Simulation summary

According to r2SCAN meta-GGA, ordered Cs₀.₄Na₀.₆H in C2/m has a Cs-site bond length averaged over the 7 nearest neighbours of 3.116 Å.